Simulation summary

When Nb3Rh2As2 (P21/m) is calculated with r²SCAN+rVV10, the mass density is 9.56 g/cm3, the ΔE vs. competing phases is 70 meV atom⁻¹, the cohesion energy is 6.08 eV/atom and the density of states at the Fermi level is 0.54 per eV per atom.

We ran r2SCAN on SrY2ZnO5 (P21/m) and found that its calculated smallest direct band-gap energy Eg,dir is 3.71 eV.